formula	symmetry	system	functional	remark	result
orthorhombic Nb1 Sn2(010) surface	Fddd	7.4 Å thick film	PBEsol	-	γ_surf 1.36 J m⁻²
Zr3Al	Pm-3m	(111) surface, 10.1 Å film	MACE-MPA-0 (machine-learned potential)	-	γ_surf 1.55 J m⁻²
stannic oxide	-	thin (110)-oriented layer, t ≈ 7 Å, outermost Sn atoms replaced with Hf	PBE	-	electron affinity (EA) 4.39 eV
tetragonal Mo1 O12 W3	P4	F_O defect (site 4 of 6), doped with 4.17% fluorine	PBEsol	doubtful	theoretical largest gap near EF 0.417 eV
FeB-type hafnium monosilicide(100) surface	-	3.4 Å thick film	PBEsol	-	electronic DOS in a window of about ±0.2 eV centered on the Fermi energy 0.879 states/eV per atom
CuNiAl	I4mm	(100) surface, 5.9 Å film	PBE	-	theoretical bandgap energy 0.00 eV
rhombohedral Co1 Te2 Zn1	R3m	-	PBEsol	-	length of lattice vector a 4.133 Å; cell length c 20.26 Å; theoretical density 6.309 g/cc; nearest-neighbor distance averaged over all atoms 2.502 Å; minimum atomic pair distance r_min 2.473 Å
monoclinic Mg1 Te5 Zn4	Cm	V_Zn⁰ defect (site 1 of 4), calculated in a cell of 30 atoms	PBEsol	-	avg. 1NN radial relaxation around the defect (+ outward, − inward) -0.173 Å; largest host-atom relaxation distance 0.222 Å
orthorhombic cadmium(II) chloride(001) surface	Pnnm	5.8 Å thick film	r2SCAN	-	nearest-neighbor distance averaged over all atoms 2.457 Å; z_max − z_min of the slab's atomic positions 4.191 Å; minimum atomic pair distance r_min 2.439 Å
ilmenite-type zinc metatitanate(0001) surface	R-3	9.2 Å thick film	PBE+U	-	ionization potential 6.18 eV
orthorhombic Ge3 Si1(010) surface	Imm2	H-terminated 6.5 Å slab	HSE06@PBE	-	theoretical bandgap energy 1.50 eV
hexagonal close-packed lutecium(0001) surface	-	16.1 Å thick film	PBE	-	electronic DOS in a window of about ±0.2 eV centered on the Fermi energy 1.998 states/eV per atom
rhombohedral C1 N1 Nb1 Ti1	R3m	Hf_Ti defect, substituted fraction x = 1/7	SevenNet-0 (machine-learned potential)	-	ΔE_sub -0.07 eV
tetragonal Al5 As4 P1(100) surface	I-4	17.8 Å thick film	r2SCAN	-	electron affinity (EA) 4.43 eV
rhombohedral In1 N2 Sc1(11-20) surface	R-3m	4.9 Å thick film	r2SCAN	-	E_vac − EF 4.13 eV
wurtzite magnesium telluride	-	V_Mg⁰ defect, supercell size: 36 atoms, chemical potential limit: Te-rich	PBE	-	formation enthalpy 2.21 eV
Pt4GeSi3	Pm	neutral Pt vacancy (site 1 of 4), 32-atom cell, from the pure elements	r2SCAN	-	formation enthalpy 1.81 eV
Pt1 S1 Se1	-	As_S defect in a sheet, doped with 25% arsenic	LDA+SOC	doubtful	E_vac − EF 5.82 eV
trigonal Al1 In2 P3	P3m1	-	r2SCAN	-	theoretical largest gap near EF 1.516 eV; theoretical occupied-unoccupied gap 1.516 eV
L10 NiPt(110) surface	-	11.5 Å thick film	PBE	-	total magnetic moment per atom 0.57 μB per atom
monoclinic Pt1 Se4 Sn1	P2/m	nanosheet, 2L	LDA	-	theoretical Eg (direct) 0.865 eV
tetragonal As1 La1 Mn1	P4/nmm	-	PBEsol	-	average volume per atom 19.9 Å³/atom
rhombohedral Ag1 Bi1 P2 Se6	R-3	nanosheet, 3L	HSE06@PBE	doubtful	electron affinity (EA) 3.88 eV
zircon-type yttrium vanadate(110) surface	-	5.0 Å thick film	PBEsol	-	γ_surf 0.78 J m⁻²